First-principles data

Within DFT-r2SCAN, neutral O at an interstitial site in SrAu4ZnIn (space group I-4m2) (28 atoms/cell) is found to have a density of electronic states g(E) within roughly 0.4 eV on either side of the Fermi level of 0.281 states/eV per atom. RuBi2 (space group Pnnm) was studied in DFT-r2SCAN, where its density of electronic states g(E) within roughly 0.4 eV on either side of the Fermi level equals 0.322 states/eV per atom, its Voigt–Reuss–Hill shear modulus equals 64.08 GPa, its Hill-averaged Young's modulus equals 159.2 GPa, its Poisson's ratio (Hill) equals 0.242, its polycrystalline longitudinal elastic wave velocity v_l equals 3.972 km/s and its polycrystalline shear wave velocity equals 2.317 km/s. Within OFR2, substitutional Cl on the N site in molybdenum mononitride (MoN) (space group P63/mmc) (6.25% Cl substitution) is found to have a density of electronic states g(E) within roughly 0.4 eV on either side of the Fermi level of 0.485 states/eV per atom. Ni6Ga2N (space group Fm-3m) was studied in LAK, where its density of electronic states g(E) within roughly 0.4 eV on either side of the Fermi level equals 0.576 states/eV per atom. Substitutional S on the Se site (next to 3 Mg and 3 Sc) in MgScSe2 (space group P-3m1) (1 in every 18 substituted) was studied in DFT-HSE06, where its density of electronic states g(E) within roughly 0.4 eV on either side of the Fermi level equals 0.275 states/eV per atom. A neutral Se self-interstitial in Pd2AsSe (space group P21/c) (32 atoms/cell) was studied in optB88-vdW, where its density of electronic states g(E) within roughly 0.4 eV on either side of the Fermi level equals 0.468 states/eV per atom. Substitutional Bi on the Sn site in AuIn3SnSb (space group Pmm2) (1 in every 4 substituted) was studied in DFT-PBEsol, where its density of electronic states g(E) within roughly 0.4 eV on either side of the Fermi level equals 0.479 states/eV per atom. Within DFT-r2SCAN, substitutional Pb on the Ga site (site 1 of 3) in La2Pd3InGa4 (space group C222) (1 in every 12 substituted) is found to have a density of electronic states g(E) within roughly 0.4 eV on either side of the Fermi level of 0.507 states/eV per atom. Within DFT-r2SCAN, substitutional Ti on the Pt site in fluorite-type platinum dialuminide (space group Fm-3m) (1 in every 8 substituted) is found to have a density of electronic states g(E) within roughly 0.4 eV on either side of the Fermi level of 0.466 states/eV per atom. Within DFT-PBEsol, Fe2IrCo5 (space group I4/mmm) is found to have a density of electronic states g(E) within roughly 0.4 eV on either side of the Fermi level of 1.024 states/eV per atom, a spin polarization around the Fermi energy of -55.57 % and a maximum local spin moment of 2.739 μB. CrIr3 (space group Pmmn) was studied in DFT-HSE06, where its density of electronic states g(E) within roughly 0.4 eV on either side of the Fermi level equals 0.676 states/eV per atom. A neutral vacancy on the Pt sublattice (4-fold site) in Ca2Pt3AgGe4 (space group P-4m2) (30 atoms/cell) was studied in DFT-r2SCAN, where its density of electronic states g(E) within roughly 0.4 eV on either side of the Fermi level equals 0.424 states/eV per atom. Within TM, Mn2Fe3Co (space group P3m1) is found to have a density of electronic states g(E) within roughly 0.4 eV on either side of the Fermi level of 0.889 states/eV per atom, a spin polarization around the Fermi energy of 59.49 % and a maximum local spin moment of 2.422 μB. Within DFT-HSE06, substitutional Ga on the Al site in Rh3CuAl2 (space group P4/mmm) (1 in every 8 substituted) is found to have a density of electronic states g(E) within roughly 0.4 eV on either side of the Fermi level of 0.334 states/eV per atom. Sc5Ga3 (space group C2/m) was studied in DFT-r2SCAN, where its density of electronic states g(E) within roughly 0.4 eV on either side of the Fermi level equals 0.802 states/eV per atom. Ir3Cu (space group C2/m) was studied in DFT-r2SCAN, where its density of electronic states g(E) within roughly 0.4 eV on either side of the Fermi level equals 0.854 states/eV per atom.